Computed values

formula, space group, theory, mean distance from the Fe site to its 12 nearest neighbours [Å]
CoPd2Fe, "P2/m, #10", DFT-PBEsol, 2.639
FeCrB7C, "Pm, #6", DFT-PBEsol, 2.125
FeCo6Ni, "Pm, #6", DFT-PBEsol, 2.464
Co3Fe2, "C2/m, #12", DFT-PBEsol, 2.479
FeNi7, "C2/m, #12", DFT-PBEsol, 2.457
Co3Ni4Fe, "P2/m, #10", DFT-PBE, 2.495